SrGa2O4 (strontium gallate) (Fd-3m)
functional: SevenNet-l3i5 (machine-learned potential)
heat of formation: -2.01 eV per atom

SrGe5Te6 (C2/m)
functional: PBEsol
heat of formation: -0.31 eV per atom

K2PbF6 (P-3m1)
functional: HSE06
heat of formation: -2.47 eV per atom

YHfAu4 (P4/mmm)
functional: PET-OMAD-S (machine-learned potential)
heat of formation: -0.73 eV per atom

SrAg2Ga2 (I4/mmm)
functional: r2SCAN
heat of formation: -0.34 eV per atom

CuMn2SnO6 (R3)
functional: LDA
remark: doubtful: it includes the strain energy of another functional's geometry
heat of formation: -1.61 eV per atom

NbPdAl (I4mm)
functional: r2SCAN
heat of formation: -0.61 eV per atom

PbGe2S2Se (Cmc21)
functional: PBEsol
heat of formation: -0.32 eV per atom

Sc2C3N6 (C2/m)
functional: SCAN
remark: doubtful: it includes the strain energy of another functional's geometry
heat of formation: -0.87 eV per atom

ZnPbP2 (I-42d)
functional: LDA
heat of formation: -0.03 eV per atom

CuYTe2 (I-42d)
functional: r2SCAN+SOC
heat of formation: -0.84 eV per atom

Sr2Au (Pnnm)
functional: r2SCAN+D3(BJ)
remark: doubtful: it includes the strain energy of another functional's geometry
heat of formation: -0.56 eV per atom

KRbAg2ZrTe4 (P2)
functional: SevenNet-l3i5 (machine-learned potential)
heat of formation: -0.79 eV per atom

HfSiO4 (hafnium(IV) silicate) (P63mc)
functional: r2SCAN+rVV10
remark: doubtful: it includes the strain energy of another functional's geometry
heat of formation: -3.29 eV per atom
expt.: HfSiO4 (hafnon (zircon structure), I41/amd): formation enthalpy = -2050.6 kJ/mol (298 K, drop solution calorimetry)

Hf2TiSe4Te2 (P3m1)
functional: PBEsol
remark: doubtful: it includes the strain energy of another functional's geometry
heat of formation: -1.08 eV per atom

ZnRuAs (P-62m)
functional: MACE-MPA-0 (machine-learned potential)
heat of formation: -0.06 eV per atom